| formula | space group | functional | remark | Fermi velocity averaged over the Fermi surface [10⁵ m/s] |
|---|---|---|---|---|
| TaN | P6_3mc, hexagonal | DFT-PBE | doubtful | 2.723 |